First-principles data

Formula  Symmetry  Case  Theory  Result
zirconium chromium aluminum carbide (ZrCrAlC)  P6̄m2, hexagonal  -  PBEsol+DMFT  largest paramagnetic-state d-shell local moment at long times 0.758 μ_B; largest instantaneous d-shell magnetic moment 2.090 μ_B; quasiparticle mass renormalisation 1.432
barium strontium rhodium oxide (BaSr₂RhO₅)  Immm, orthorhombic  (010)-oriented surface, film thickness 11.9 Å  PBEsol+DMFT  largest paramagnetic-state d-shell local moment at long times 1.297 μ_B; largest instantaneous d-shell magnetic moment 1.857 μ_B
ordered Ta₀.₅Nb₀.₅C  R3m, rhombohedral  -  PBEsol+DMFT  largest paramagnetic-state d-shell local moment at long times 0.000 μ_B; largest instantaneous d-shell magnetic moment 1.660 μ_B
hafnium vanadium sulfide (Hf₃VS₈)  P2/m, monoclinic  neutral Hf monovacancy (site 3 of 3), 24 atoms/cell  PBEsol+DMFT  largest paramagnetic-state d-shell local moment at long times 0.257 μ_B; largest instantaneous d-shell magnetic moment 1.734 μ_B
intermetallic Ni₃Fe  P4/mmm, tetragonal  Li replacing Ni (next to 12 Ni), site fraction 1/24  PBEsol+DMFT  largest paramagnetic-state d-shell local moment at long times 2.294 μ_B; largest instantaneous d-shell magnetic moment 2.621 μ_B
palladium telluride (Pd₃Te₂)  Ibam, orthorhombic  (010)-oriented surface, film thickness 10.9 Å  PBEsol+DMFT  largest paramagnetic-state d-shell local moment at long times 0.035 μ_B; largest instantaneous d-shell magnetic moment 0.752 μ_B; quasiparticle mass renormalisation 1.044
intermetallic Nb₂CrFe₃  R3̄m, rhombohedral  Mo replacing Cr, site fraction 1/4  PBEsol+DMFT  largest paramagnetic-state d-shell local moment at long times 0.431 μ_B; largest instantaneous d-shell magnetic moment 1.974 μ_B
In₂MnS₂Se₂  Cm, monoclinic  Bi replacing Mn, site fraction 1/4  PBEsol+DMFT  largest paramagnetic-state d-shell local moment at long times 4.354 μ_B; largest instantaneous d-shell magnetic moment 4.412 μ_B
rock-salt HfN  Fm-3m  Mn substituting for Hf, 6.25% Mn  PBEsol+DMFT  largest paramagnetic-state d-shell local moment at long times 4.552 μ_B; largest instantaneous d-shell magnetic moment 4.604 μ_B
NbRu2Fe  P4/mmm  (110) surface, 4.4 Å film  PBEsol+DMFT  largest paramagnetic-state d-shell local moment at long times 2.632 μ_B; largest instantaneous d-shell magnetic moment 2.845 μ_B
nickel nitride (Ni₈N)  Fm3̄m, cubic  (111)-oriented surface, film thickness 16.4 Å  PBEsol+DMFT  largest paramagnetic-state d-shell local moment at long times 0.766 μ_B; largest instantaneous d-shell magnetic moment 1.068 μ_B; quasiparticle mass renormalisation 2.515
intermetallic CoNi₂CuAl₄  P4mm, tetragonal  neutral Ni monovacancy (site 1 of 2), 32 atoms/cell  PBEsol+DMFT  largest paramagnetic-state d-shell local moment at long times 0.307 μ_B; largest instantaneous d-shell magnetic moment 1.342 μ_B
zinc-blende ZnS  F4̄3m, cubic  Rh replacing Zn, doped with 12.5% rhodium  PBEsol+DMFT  largest paramagnetic-state d-shell local moment at long times 2.274 μ_B; largest instantaneous d-shell magnetic moment 2.397 μ_B
magnesium rhodium arsenide (Mg₄Rh₇As₆)  Im3̄m, cubic  -  PBEsol+DMFT  largest paramagnetic-state d-shell local moment at long times 0.072 μ_B; largest instantaneous d-shell magnetic moment 1.168 μ_B
titanium nickel telluride (TiNi₂Te₃)  P2₁/m, monoclinic  -  PBEsol+DMFT  largest paramagnetic-state d-shell local moment at long times 0.194 μ_B; largest instantaneous d-shell magnetic moment 1.605 μ_B
chalcopyrite AGS  -  vanadium replacing Ag, site fraction 1/8  PBEsol+DMFT  largest paramagnetic-state d-shell local moment at long times 3.748 μ_B; largest instantaneous d-shell magnetic moment 3.821 μ_B